Simulation summary

Within GW (G0W0@r2SCAN), triclinic SrGe2O5 (space group #2) is found to have an onset of strong absorption (10 per μm) of 5.942 eV, a reflectance at 589 nm of 9.121 %, a refractive index at 589 nm of 1.865, an extinction coefficient at 589 nm of 0.000, a refractive index at 193 nm of 2.183 and an extinction coefficient at 193 nm of 0.234. tetragonal FeIr2Rh(1 0 0) (space group #139) (film thickness 7.6 Å) was studied in r²SCAN, where its net moment equals 0.98 μB/atom. A Sr dopant on a Rb site (Sr(Rb)) in rhombohedral RbLaTl2Br6 (space group #146) (1 out of 4) was studied in PBEsol, where its net spin moment of the cell equals 1 μB and its largest spin moment on one atom equals 0.130 μB. Within r²SCAN, a Fe dopant on a Cu site (Fe(Cu)) (site 2 of 2) in orthorhombic Cu3PSe4 (space group #31) (1 out of 12) is found to have a substitution energy of 0.45 eV. Within PET-OMAD-S (machine-learned potential), orthorhombic Si2GeSn (space group #42) is found to have an energy of formation of 0.17 eV/atom. Within PBEsol, a Pd dopant on an Ag site (Pd(Ag)) in monoclinic AgCuAu2Sn2 (space group #12) (1 out of 6) is found to have a lattice constant a of 5.797 Å, a lattice constant b of 13.32 Å, a lattice constant c of 5.805 Å, a mean distance from the doped site to its 12 nearest neighbours of 2.855 Å and a change in volume per atom of -0.653 %. Within r²SCAN, a neutral Ga-site vacancy (V(Ga)) (site 4 of 5) in tetragonal Sr2MgGa7 (space group #115) (supercell size: 30 atoms) is found to have a mean outward shift of the defect site's first shell of neighbours of -0.163 Å and a largest shift of a host atom of 0.189 Å. Within PBEsol, a neutral Pt-site vacancy (V(Pt)) in orthorhombic Y5Rh2Pt (space group #69) (supercell size: 32 atoms) is found to have a density of states within about 0.4 eV of the Fermi level of 0.900 states/eV per atom.